Relaxed structures from a DFT study of N on O's site near the interface of amorphous Al2O3 on amorphous InGaZnO4

They can include metastable forms and reference structures, such as a clean host or a free molecule. Learned potentials proposed many of the starting structures, and made any amorphous part.

A periodic cell (Al104Ga40In40NO315Zn40, charge -1), relaxed in HSE06:
540
Lattice="11 11 0 -11 11 0 0 0 25.6374" pbc="T T T"
O -3.434 9.468 0.213
O 7.605 9.481 0.185
O 0.256 9.91 0.237
O 0.256 20.901 0.219
Ga -2.704 3.736 0.296
Ga -2.706 14.768 0.298
In 2.611 4.017 0.507
In 2.578 14.901 0.522
O -5.323 7.194 0.62
O 5.737 7.223 0.655
Zn -4.078 11.236 0.671
Zn 6.935 11.236 0.653
Zn 3.535 11.431 0.718
Zn -7.47 11.574 0.669
In -1.595 9.073 1.035
O -2.001 16.339 1.047
Ga 5.68 16.308 1.048
O -2.02 5.309 1.059
In -0.054 6.117 1.123
In -7.438 7.504 1.06
O 1.347 7.672 1.094
In 3.622 7.656 1.12
Ga -5.311 16.354 1.078
In -0.033 17.13 1.136
O 1.387 18.717 1.115
In -1.593 20.062 1.053
O -5.186 14.229 1.161
O 5.849 14.232 1.164
O 3.842 5.476 1.272
O 3.829 16.38 1.285
O -1.918 2.672 1.616
Zn 0.003 2.871 1.603
O -7.666 9.825 1.572
O -7.96 13.24 1.633
O -1.95 13.71 1.626
Zn -0.037 13.897 1.632
O 0.393 0.936 1.723
N 3.364 9.774 1.698
O 0.344 11.976 1.726
O 3.059 13.156 1.685
Zn 1.483 9.614 1.837
Zn -9.542 9.658 1.815
O 0.922 4.465 2.175
O 0.916 15.481 2.179
O -5.197 11.307 2.33
O 5.977 11.325 2.36
O -1.385 7.524 2.506
O 8.821 10.536 2.498
O -2.239 10.576 2.457
O -1.341 18.523 2.523
Ga -5.198 13.132 2.567
Ga 5.85 13.132 2.57
O -4.625 5.582 2.836
O -4.582 16.535 2.847
Zn -2.571 5.798 2.904
Zn -2.562 16.783 2.898
O -6.723 7.702 3.064
Ga -0.67 11.288 3.068
Ga 10.374 11.281 3.089
O 4.362 7.577 3.187
Ga -8.156 13.039 3.434
Zn -2.112 2.875 3.522
O 0.346 9.712 3.477
In -6.743 9.884 3.453
Ga 2.866 12.989 3.489
Zn -2.158 13.871 3.539
O 0.42 20.715 3.493
In 4.195 9.837 3.575
O 1.046 6.697 3.713
O 1.067 17.71 3.722
O -3.854 13.072 3.827
Ga -0.289 7.946 3.929
O 7.169 13.148 3.872
O -6.406 13.691 3.882
O 4.623 13.671 3.878
Zn 4.986 15.682 3.949
Ga 1.329 4.856 3.973
Zn -5.997 15.72 3.975
Ga 1.353 15.868 3.97
Ga -0.253 18.971 3.953
In -3.648 10.919 4.122
In 7.362 10.92 4.121
O -8.095 11.362 4.125
O -1.682 4.583 4.25
Zn 2.867 7.079 4.266
In -4.998 7.333 4.28
O 1.621 14.011 4.325
O -1.702 15.572 4.259
Zn 2.882 18.12 4.279
O 1.608 2.993 4.355
In 6.037 7.365 4.376
O -4.995 9.391 4.4
O -0.887 1.451 4.482
O 5.971 9.439 4.52
O 2.908 11.451 4.513
O -0.913 12.451 4.475
O 3.199 5.145 4.584
O 3.214 16.18 4.569
O -3.122 6.927 5.006
Zn 1.496 10.106 5.036
Zn -9.388 10.191 5.034
O -8.028 8.84 5.128
O 2.899 8.797 5.149
O -3.097 17.932 5.057
O -2.294 10.073 5.491
O 8.74 10.065 5.494
Ga -5.295 13.429 5.499
Ga 5.81 13.461 5.473
O -4.828 15.233 5.538
O 6.183 15.288 5.51
Zn 0.149 2.948 5.699
O -0.402 8.1 5.721
Zn 0.182 13.909 5.671
O -0.357 19.119 5.75
O 0.855 4.91 5.909
In -2.747 5.039 5.941
O -4.438 11.892 5.942
O 0.878 15.902 5.908
O 6.657 11.927 5.965
In -2.747 16.025 5.96
O -5.959 6.854 6.12
O 5.045 6.841 6.183
In 2.798 4.058 6.401
In 2.816 15.067 6.397
In -1.257 11.534 6.472
In 9.755 11.539 6.473
In -2.366 8.241 6.558
O -6.851 13.344 6.598
O 4.246 13.402 6.571
In -2.315 19.245 6.605
Zn 0.27 6.555 6.722
O -10.182 10.748 6.726
O 0.719 10.7 6.711
Zn 2.922 11.927 6.702
Zn 0.297 17.542 6.718
In -7.128 8.315 6.935
In 3.829 8.292 6.946
O -1.245 2.591 7.05
O -1.219 13.597 7.043
Zn -8.24 11.954 7.118
O 1.581 13.48 7.134
O 1.514 2.543 7.207
O 4.189 10.402 7.246
O -6.845 10.408 7.304
Zn -5.362 5.396 7.363
O -1.623 6.328 7.373
Zn -5.353 16.402 7.41
O -1.581 17.309 7.378
O 1.699 7.711 7.636
O 1.744 18.708 7.614
In -4.628 10.839 7.674
In 6.401 10.82 7.655
O -3.555 4.423 7.766
O -3.946 8.833 7.81
O 7.086 8.823 7.827
O -3.546 15.44 7.796
Ga 0.798 9.336 7.946
Ga 0.826 20.319 7.915
O 3.997 4.506 8.037
O 3.998 15.513 8.041
O -2.563 11.436 8.149
O 8.465 11.418 8.162
In -2.889 13.564 8.516
In 8.098 13.556 8.507
Ga 4.422 13.701 8.55
Ga -6.574 13.727 8.574
O -0.883 9.074 8.693
O -4.904 12.906 8.669
O 6.104 12.889 8.662
O -0.856 20.055 8.653
In 0.248 3.022 8.822
In 0.289 13.987 8.756
Zn -2.459 5.516 9.007
O -6.795 8.338 9.032
O 4.185 8.369 9.023
Zn -2.395 16.505 9.019
Ga 3.893 10.282 9.136
O -7.652 12.175 9.128
O 3.381 12.174 9.121
Ga -7.106 10.231 9.199
O -5.066 6.119 9.258
O 5.914 6.132 9.295
O 1.981 9.79 9.343
O -9.02 9.78 9.35
O -0.024 1.112 9.595
O -1.56 3.799 9.637
Zn 2.251 7.65 9.609
In -4.698 8.145 9.641
In 6.278 8.161 9.642
O -0.03 12.106 9.571
O -1.518 14.783 9.624
Zn 2.257 18.606 9.58
O -5.293 10.391 9.794
O 5.713 10.386 9.767
O 1.664 3.91 10.027
In -1.619 10.919 9.982
In 9.379 10.928 9.998
O 1.674 14.881 9.997
Zn 1.703 11.557 10.096
O -2.678 7.055 10.236
Ga -1.023 7.909 10.176
Zn -9.317 11.52 10.154
O -2.655 18.045 10.23
Ga -1.006 18.903 10.153
Ga 4.699 16.294 10.329
Ga 4.689 5.306 10.369
O 0.486 6.947 10.429
O -6.484 14.446 10.392
O 4.535 14.436 10.372
O 0.497 17.927 10.402
Zn -4.845 12.245 10.564
Zn 6.141 12.237 10.551
O -2.895 12.498 10.593
O 8.098 12.497 10.601
O 3.216 6.447 10.769
O 3.225 17.428 10.753
Ga 2.864 3.036 11.199
Ga 2.885 14.017 11.175
O -1.273 9.377 11.335
O -1.246 20.371 11.315
In 1.191 5.34 11.616
In 1.199 16.314 11.593
In -1.799 2.847 11.731
O -8.81 12.427 11.733
O 2.189 12.418 11.716
In -1.78 13.847 11.715
O -7.615 9.362 11.857
O 3.376 9.354 11.88
O -5.556 5.931 12.008
O 5.44 5.939 12.036
Zn -3.467 6.263 11.973
Ga -6.772 7.513 11.977
Ga 4.221 7.523 11.998
O -5.106 8.485 11.959
O 5.889 8.493 11.956
Zn -3.459 17.261 11.96
O -5.734 12.213 12.246
O 5.263 12.213 12.242
O -0.055 3.701 12.264
O -0.043 14.699 12.262
O -2.882 4.513 12.405
Zn -6 10.328 12.412
Zn 4.983 10.333 12.413
O -2.88 15.506 12.392
O 2.837 4.276 12.525
O 2.847 15.26 12.501
O -0.864 1.096 12.808
O -0.862 12.101 12.805
Ga 0.958 1.272 13.078
Ga -1.213 8.932 13.126
Ga 0.963 12.273 13.065
Ga -1.207 19.929 13.112
O -2.705 7.745 13.228
O -2.704 18.75 13.213
Ga -8.708 9.112 13.345
Zn 4.356 4.906 13.442
Ga 2.281 9.11 13.358
Zn 4.36 15.899 13.421
O 0.547 19.279 13.436
O 3.268 7.347 13.534
O 0.539 8.278 13.452
O 3.277 18.355 13.518
O 0.613 16.611 13.649
O 0.592 5.615 13.664
Ga -5.06 13.037 13.704
Ga 5.939 13.034 13.7
Ga -4.315 8.431 13.769
Ga 6.685 8.433 13.762
O -3.213 13.181 13.803
O 7.787 13.181 13.799
O -9.455 10.751 13.932
O 1.539 10.754 13.936
Al 0.059 3.997 14.048
O -5.124 14.84 14.024
O 5.874 14.838 14.025
Al 0.07 14.998 14.047
Al -3.241 4.051 14.067
O -4.753 10.179 14.083
O 6.244 10.18 14.08
Al -3.237 15.051 14.058
O 1.023 2.549 14.348
O 1.029 13.545 14.343
O -1.514 9.934 14.614
O 9.487 9.93 14.601
Al 0.649 6.979 14.676
Al 0.658 17.977 14.657
O -1.549 3.818 14.85
In -1.689 12.065 14.793
In 9.306 12.062 14.797
O -1.544 14.824 14.843
O -3.526 5.57 15.048
O -3.523 16.57 15.042
O -7.886 9.224 15.12
O 3.108 9.225 15.13
O -5.255 7.599 15.226
O 5.751 7.6 15.225
Al -7.346 7.501 15.331
Al 3.649 7.502 15.342
O 4.135 5.695 15.365
O -5.681 12.446 15.385
O 5.319 12.446 15.383
O 4.134 16.692 15.351
O -0.797 7.234 15.631
O -0.793 18.23 15.607
Al -9.045 10.434 15.674
Al 1.949 10.437 15.676
Al -4.81 10.927 15.68
Al 6.186 10.925 15.678
Al -5.165 5.675 15.826
O 1.98 6.77 15.765
Al -5.161 16.677 15.826
O 1.985 17.772 15.754
O 3.083 3.404 15.858
O 3.082 14.404 15.857
Al 1.413 2.529 16.098
O 0.677 4.268 16.14
Al 2.462 5.049 16.108
Al -2.363 6.489 16.069
Al -1.169 8.971 16.073
Al 1.413 13.528 16.095
O 0.679 15.27 16.129
Al 2.461 16.049 16.101
Al -2.355 17.485 16.057
Al -1.164 19.965 16.056
O -3.173 11.313 16.228
O 7.825 11.31 16.226
O -8.755 12.001 16.323
O 2.246 12.001 16.328
O -2.811 8.244 16.376
O 8.198 8.238 16.373
O 0.466 9.664 16.391
Al -6.396 13.756 16.427
Al 4.602 13.754 16.426
O 0.467 20.66 16.383
O -0.466 1.874 16.459
O -0.464 12.877 16.454
Al -1.164 3.576 16.668
Al -1.163 14.578 16.664
O -5.466 9.747 16.8
O 5.535 9.744 16.8
O -5.242 15.092 16.782
O 5.754 15.092 16.783
Al -4.491 8.209 16.934
Al 6.516 8.21 16.931
O -2.068 5.138 17.204
O -2.913 13.806 17.245
O 8.082 13.803 17.245
O -2.064 16.141 17.201
O -7.032 7.662 17.3
O 3.966 7.663 17.302
O -4.34 6.382 17.363
O -4.339 17.382 17.363
Al -3.71 4.314 17.625
Al -3.707 15.318 17.624
O -8.273 10.159 17.695
O 2.729 10.161 17.705
Al -6.809 9.309 17.848
Al 7.9 12.149 17.778
Al -3.096 12.153 17.779
O 2.532 5.215 17.877
Al 4.193 9.309 17.852
O -6.703 12.929 17.939
O 4.297 12.927 17.939
O 2.53 16.216 17.871
O 1.539 2.577 18.074
Al 0.985 9.582 18.1
O 1.539 13.578 18.076
Al 0.982 20.58 18.094
Al -8.367 12.053 18.154
Al 2.634 12.053 18.158
Al 2.736 6.88 18.343
Al 2.737 17.88 18.34
O -0.681 3.51 18.503
O -0.679 14.512 18.503
Al -0.111 1.791 18.648
Al 1.146 4.31 18.625
O 1.374 7.946 18.574
O -0.809 9.094 18.576
O -4.511 11.536 18.649
Al 1.148 15.31 18.628
O 1.376 18.946 18.57
O -0.807 20.091 18.574
O -4.273 8.487 18.715
O 6.733 8.488 18.713
O 6.487 11.532 18.65
Al -0.109 12.794 18.656
O -10.129 11.206 18.834
O 0.87 11.207 18.842
O -1.67 11.814 18.756
O 9.328 11.809 18.752
O 0.112 5.75 18.89
O 0.113 16.75 18.89
Al -3.8 6.776 19.147
Al -3.798 17.778 19.147
Al -1.544 5.048 19.211
Al -1.543 16.047 19.214
O -3.54 4.74 19.332
O -2.062 6.832 19.328
Al -0.308 7.437 19.282
O -3.535 15.74 19.333
O -2.061 17.831 19.332
Al -0.308 18.436 19.28
Al -5.881 12.507 19.478
Al 5.117 12.503 19.478
O -6.453 9.349 19.63
O 4.549 9.347 19.634
Al -1.517 10.307 19.662
Al 9.479 10.303 19.656
Al -4.623 9.964 19.79
Al 6.378 9.96 19.794
O -7.664 11.883 19.891
O 3.338 11.881 19.894
O 3.465 6.743 19.952
O 3.464 17.743 19.95
O 1.87 4.251 20.339
O 1.868 15.253 20.343
O 0.448 1.916 20.449
O -5.053 6.385 20.351
O 5.951 6.385 20.352
O -3.01 10.173 20.501
O 7.991 10.173 20.504
O 0.45 12.918 20.456
O -5.016 13.802 20.459
O 5.978 13.801 20.455
Al -6.153 7.765 20.739
Al 4.846 7.763 20.747
Al -10.03 11.202 20.721
Al 0.972 11.202 20.73
O -8.943 9.758 20.846
Al -4.849 15.623 20.794
Al 6.147 15.62 20.79
O -1.235 4.707 20.939
O 2.058 9.757 20.855
Al -7.25 10.464 20.948
O -5.434 11.352 20.878
O 5.567 11.35 20.88
O -1.231 15.705 20.943
O 0.102 7.476 21.007
Al 3.75 10.463 20.954
O 0.105 18.473 21.004
Al 2.945 5.478 21.055
O -0.562 10.384 21.094
Al 2.948 16.476 21.056
O -0.561 21.377 21.083
O -4.8 8.785 21.445
O 6.203 8.783 21.445
Al 1.297 3.007 21.468
Al 1.3 14.007 21.476
O 4.37 4.572 21.635
O 4.369 15.568 21.638
Al 0.052 5.781 21.808
Al 1.656 8.175 21.783
Al -4.407 12.664 21.823
Al 6.588 12.662 21.818
Al 0.06 16.778 21.808
Al 1.658 19.174 21.768
O -7.387 8.261 21.998
O 3.616 8.253 22.007
O 1.822 6.284 22.149
Al -3.417 9.626 22.129
Al 7.585 9.622 22.132
O 1.828 17.288 22.15
O 8.251 13.344 22.236
O -3.821 4.855 22.299
O -2.744 13.348 22.253
O -3.816 15.857 22.306
Al -2.135 4.205 22.387
Al -2.129 15.205 22.394
O -10.006 11.469 22.531
O 1 11.47 22.538
O -8.318 13.461 22.5
O 2.685 13.461 22.502
O 0.434 3.981 22.626
O 0.442 14.986 22.636
O -7.143 10.943 22.752
O 3.862 10.942 22.758
Al -0.396 10.247 22.88
Al -6.864 14.37 22.916
Al 4.136 14.368 22.923
Al -0.401 21.24 22.866
O -1.953 9.085 22.98
O 9.055 9.072 22.973
O -4.024 11.108 22.998
O 6.984 11.108 23.002
O -1.23 5.946 23.071
O -5.402 13.396 23.127
O 5.598 13.391 23.127
O -1.214 16.94 23.079
O 0.751 8.857 23.276
Al -8.542 11.858 23.304
Al 2.464 11.86 23.315
O 0.759 19.858 23.266
O -5.974 6.455 23.577
O 5.034 6.456 23.594
Al -6.858 7.92 23.625
Al 4.138 7.916 23.641
Al -4.428 5.765 23.702
Al -1.73 7.47 23.744
Al -5.66 10.845 23.73
Al 5.343 10.842 23.738
Al -4.422 16.765 23.712
Al 8.693 12.723 23.85
Al -1.718 18.463 23.75
Al -2.296 12.737 23.871
O -1.696 3.542 24.179
O -3.43 7.174 24.171
O -5.645 9.137 24.231
O 5.37 9.133 24.229
O -1.011 11.538 24.178
O 9.974 11.517 24.159
O -1.683 14.548 24.196
O -3.415 18.169 24.174
Al 0.096 3.897 24.316
Al 0.108 14.93 24.33
O -6.946 14.485 24.679
O 4.053 14.468 24.689
O 2.821 8.057 24.756
O 2.825 19.047 24.755
Al 1.041 8.389 25.018
O -8.869 11.527 24.958
O 2.141 11.56 24.97
Al 5.699 13.629 25.024
Al -5.295 13.651 25.024
Al 1.038 19.395 25.001
O -4.311 4.626 25.094
O -4.306 15.626 25.107
O 0.996 5.092 25.205
O -0.757 7.666 25.208
Al -4.453 8.226 25.178
Al 6.57 8.235 25.177
O -5.813 11.817 25.22
O 5.194 11.81 25.23
O -3.502 12.965 25.173
O 7.503 12.969 25.164
O 1.021 16.122 25.217
O -0.728 18.658 25.213
O 0.522 2.531 25.316
O 0.566 13.574 25.346
Al 0.419 0.724 25.484
Al 0.439 11.739 25.511
